First-principles data

formula & system & method & remark & log10(net TOF / s⁻¹) at 150 °C, without competing reactions & log10(net TOF / s⁻¹) at 250 °C, without competing reactions & log10(net TOF / s⁻¹) at 350 °C, without competing reactions \\
\hline
bare Cu(111) & reaction [C5H7N2]* + Ru(tmm)(CO)3 → [C5H7N2]Ru(tmm)(CO)2* + CO (Ru(tmm)(CO)3 = tricarbonyl(trimethylenemethane)ruthenium) at a full inhibitor layer of 1,3-dimethylimidazol-2-ylidene (bound by IMe → C5H7N2* + ½ H2; 3.4 per nm²), 1.48 nm² cell, gas at 10 Pa & transition-state theory on r²SCAN+rVV10 & not checked against measurements; from a constrained structure, not a true saddle; the final products' energy is unknown; with estimated vibrations & -44.0 & -35.8 & -30.2 \\